Simulation summary

At the harmonic transition-state theory on RPBE//rev-vdW-DF2 level, the reaction SiH3Cl* → SiH3* + Cl* on Ru/Si-terminated CsCl-type RuSi(110) precovered with 14.4 Si per nm² (0.97 nm² cell) (remark: the reactant is unbound in this method, so this means little) shows a log10 of the forward rate constant in s⁻¹ (200 °C) of 0.8, a log10 of the forward rate constant in s⁻¹ (300 °C) of 2.8 and a log10 of the forward rate constant in s⁻¹ (400 °C) of 4.1.
According to harmonic transition-state theory on RPBE//rev-vdW-DF2, the reaction AlH3(N(CH3)3)* → AlH2(N(CH3)3)* + H* on Al-terminated Al3Ti(110) precovered with 15.0 F per nm² (slab area 1.4 × 10⁻¹⁴ cm² per cell) (remark: the surface itself rearranges; the layer rearranges into a lower form than its reference; an adsorbed state may be short-lived; it may split as it lands; the layer has a lower arrangement that the search missed; the barrier may be far too high, as the path may not begin at the reactant's lowest pose; counts from the reactant's rearranged layer; the top may be too high, as its layer is in a higher form than the reactant's; may include a further rebuilding of the surface; may be too fast, as any rise to the separated fragments isn't counted) has a log10 of the forward rate constant in s⁻¹ (200 °C) of -4.1, a log10 of the forward rate constant in s⁻¹ (300 °C) of -1.4 and a log10 of the forward rate constant in s⁻¹ (400 °C) of 0.5.
At the harmonic transition-state theory on r2SCAN+rVV10//rev-vdW-DF2 level, the reaction SiH3Cl* → SiH3* + Cl* on Si-terminated C54-TiSi2(111) precovered with 3.9 (Cp) per nm² (1.82 nm² cell) (remark: the same calculation in rev-vdW-DF2 missed its lab check on clean surfaces' barriers; the layer has a lower arrangement that the search missed; the surface itself rearranges; DFT didn't follow the whole path) shows a log10 of the forward rate constant in s⁻¹ (200 °C) of -1.2, a log10 of the forward rate constant in s⁻¹ (300 °C) of 1.0, a log10 of the forward rate constant in s⁻¹ (400 °C) of 2.5 and a log10 of the reaction probability per collision from the gas (300 °C, if the layer doesn't block it) of -11.1.
At the harmonic transition-state theory on RPBE//rev-vdW-DF2 level, HCOOH(ads) → HCOO(ads) + H(ads) on Mo(110) at a (CH3)3CN precoverage of 1.7 nm⁻² (slab area 1.75 × 10⁻¹⁴ cm² per cell) (remark: further bonds break past the saddle) shows a log10 of the forward rate constant in s⁻¹ (200 °C) of 9.8, a log10 of the forward rate constant in s⁻¹ (300 °C) of 10.4, a log10 of the forward rate constant in s⁻¹ (400 °C) of 10.8 and a log10 of the backward rate constant in s⁻¹ (300 °C, per site at unit coverages) of -1.4.
At the harmonic transition-state theory on optB88-vdW//rev-vdW-DF2 level, the reaction (CH3)2NNH2* → N(CH3)2* + NH2* on Rh(111) precovered with 1.9 (MeCp) per nm² (slab area 1.57 × 10⁻¹⁴ cm² per cell) (remark: the same calculation in rev-vdW-DF2 missed its lab check on clean surfaces' barriers; may be too fast, as any rise to the separated fragments isn't counted) shows a log10 of the forward rate constant in s⁻¹ (200 °C) of 9.4, a log10 of the forward rate constant in s⁻¹ (300 °C) of 10.0 and a log10 of the forward rate constant in s⁻¹ (400 °C) of 10.4.
At the harmonic transition-state theory on rev-vdW-DF2 level, the decomposition of surface-bound Ni(C2H5)Cl to surface-bound NiCl and C2H5 on aluminum-terminated NiAl(100) (remark: this method missed its lab check on barriers) shows a log10 of the forward rate constant in s⁻¹ (200 °C) of 8.1, a log10 of the forward rate constant in s⁻¹ (300 °C) of 9.0, a log10 of the forward rate constant in s⁻¹ (400 °C) of 9.7 and a log10 of the backward rate constant in s⁻¹ (300 °C, per site at unit coverages) of 6.8.
At the harmonic transition-state theory on optB88-vdW//rev-vdW-DF2 level, cleavage of SiCl4* into SiCl3* + Cl* on a TaSi2(10-12) slab terminated by Si and pre-covered by 3.9 N(CH3)2 per nm² (slab area 1.53 × 10⁻¹⁴ cm² per cell) (remark: the same calculation in rev-vdW-DF2 missed its lab check on clean surfaces' barriers; the barrier may be too low, as DFT didn't follow the whole path; may be too fast, as any rise to the separated fragments isn't counted) shows a log10 of the forward rate constant in s⁻¹ (200 °C) of 1.0, a log10 of the forward rate constant in s⁻¹ (300 °C) of 3.1, a log10 of the forward rate constant in s⁻¹ (400 °C) of 4.6 and a log10 of the reaction probability per collision from the gas (300 °C, if the layer doesn't block it) of -8.3.
At the harmonic transition-state theory on rev-vdW-DF2 level, the reaction Ru(C2H5)Cp(CO)2* → Ru(C2H5)(CO)2* + (Cp)* on Ru(0001) precovered with 3.8 NH per nm² (1.59 nm² cell) (remark: this method missed its lab check on clean surfaces' barriers; DFT didn't follow the whole path; may be too fast, as any rise to the separated fragments isn't counted) shows a log10 of the forward rate constant in s⁻¹ (200 °C) of 7.2, a log10 of the forward rate constant in s⁻¹ (300 °C) of 8.2, a log10 of the forward rate constant in s⁻¹ (400 °C) of 8.9 and a log10 of the reaction probability per collision from the gas (300 °C, if the layer doesn't block it) of 0.0.
At the harmonic transition-state theory on RPBE//rev-vdW-DF2 level, the reaction Cu(vtms)* → Cu* + vtms* on Al/Cu-terminated η2-CuAl(001) (axes b < c < a) (vtms: vinyltrimethylsilane, SiC5H12) (remark: DFT didn't follow the whole path) shows a log10 of the forward rate constant in s⁻¹ (200 °C) of 6.8, a log10 of the forward rate constant in s⁻¹ (300 °C) of 7.7, a log10 of the forward rate constant in s⁻¹ (400 °C) of 8.4 and a log10 of the backward rate constant in s⁻¹ (300 °C, per site at unit coverages) of 7.0.
At the harmonic transition-state theory on optB88-vdW//rev-vdW-DF2 level, the reaction cyclo[C(CH2)CHCHCHCH]* → cyclo[C(CH)CHCHCHCH]* + H* on Hf/N-terminated HfN(100) (remark: the same calculation in rev-vdW-DF2 missed its lab check on barriers) shows a log10 of the forward rate constant in s⁻¹ (200 °C) of -4.8, a log10 of the forward rate constant in s⁻¹ (300 °C) of -1.8, a log10 of the forward rate constant in s⁻¹ (400 °C) of 0.3, a log10 of the backward rate constant in s⁻¹ (300 °C, per site at unit coverages) of 4.4 and a log10 of the reaction probability per collision from the gas (300 °C) of 0.0.
According to harmonic transition-state theory on RPBE//rev-vdW-DF2, SiH3Cl* → SiH3* + Cl* on Co/Si-terminated CoSi(100) with 8.5 Cl/nm² preadsorbed (slab area 1.17 × 10⁻¹⁴ cm² per cell) (remark: the surface itself rearranges; an adsorbed state may be short-lived; the saddle has no imaginary mode on a rigid slab; the layer rearranges into a higher form than its reference, and a lower one may exist; the reactant is unbound in this method, so this means little) has a log10 of the forward rate constant in s⁻¹ (200 °C) of -39.8, a log10 of the forward rate constant in s⁻¹ (300 °C) of -31.1 and a log10 of the forward rate constant in s⁻¹ (400 °C) of -24.9.
At the harmonic transition-state theory on RPBE//rev-vdW-DF2 level, the isomerization of adsorbed cyclo[CH(CH3)CH2N(CH3)2SiHO] to adsorbed SiHOCH(CH2N(CH3)2)(CH3) on the (111) facet of Ni (remark: only an estimate, as no saddle converged) shows a log10 of the forward rate constant in s⁻¹ (200 °C) of 6.0, a log10 of the forward rate constant in s⁻¹ (300 °C) of 7.2, a log10 of the forward rate constant in s⁻¹ (400 °C) of 8.0 and a log10 of the backward rate constant in s⁻¹ (300 °C) of 13.1.
At the harmonic transition-state theory on optB88-vdW//rev-vdW-DF2 level, the SiH2I2* → SiHI2* + H* step on Si-terminated t-MoSi2(112) at a N(CH3)2 precoverage of 4.0 nm⁻² (slab area 1.24 × 10⁻¹⁴ cm² per cell) (remark: the same calculation in rev-vdW-DF2 missed its lab check on clean surfaces' barriers) shows a log10 of the forward rate constant in s⁻¹ (200 °C) of 2.3, a log10 of the forward rate constant in s⁻¹ (300 °C) of 4.0, a log10 of the forward rate constant in s⁻¹ (400 °C) of 5.2 and a log10 of the reaction probability per collision from the gas (300 °C, if the layer doesn't block it) of -8.2.
At the harmonic transition-state theory on optB88-vdW//rev-vdW-DF2 level, the reaction Si3H8* → SiH3SiH2SiH2* + H* on Si-terminated NiSi2(111) precovered with 1.7 PF3 per nm² (1.15 nm² cell) (remark: the same calculation in rev-vdW-DF2 missed its lab check on clean surfaces' barriers; only an estimate, as no saddle converged) shows a log10 of the forward rate constant in s⁻¹ (200 °C) of 4.0, a log10 of the forward rate constant in s⁻¹ (300 °C) of 5.5, a log10 of the forward rate constant in s⁻¹ (400 °C) of 6.5 and a log10 of the reaction probability per collision from the gas (300 °C, if the layer doesn't block it) of -4.6.
At the harmonic transition-state theory on r2SCAN+rVV10//rev-vdW-DF2 level, the reaction SiBrI3* → SiI3* + Br* on Si-terminated ZrSi2(021) (axes c < a < b) (remark: the same calculation in rev-vdW-DF2 missed its lab check on barriers; an adsorbed state has a lower form, perhaps behind a barrier; the surface itself rearranges; only an estimate, as no saddle converged) shows a log10 of the forward rate constant in s⁻¹ (200 °C) of 10.1, a log10 of the forward rate constant in s⁻¹ (300 °C) of 10.3 and a log10 of the forward rate constant in s⁻¹ (400 °C) of 10.5.
According to harmonic transition-state theory on rev-vdW-DF2, the reaction Ir(acac)(CO)2* + O* → Ir(acac)(CO)* + CO2* on Ir(211) precovered with 7.7 O per nm² (1.82 nm² cell, acac: acetylacetonate) (remark: this method missed its lab check on clean surfaces' barriers; an adsorbed state may be short-lived; it may split as it lands; the path may rise further; only an estimate, as no saddle converged; may be too fast, as any rise to the separated fragments isn't counted) has a log10 of the forward rate constant in s⁻¹ (200 °C, per site at unit coverages) of 3.7, a log10 of the forward rate constant in s⁻¹ (300 °C, per site at unit coverages) of 5.3 and a log10 of the forward rate constant in s⁻¹ (400 °C, per site at unit coverages) of 6.5.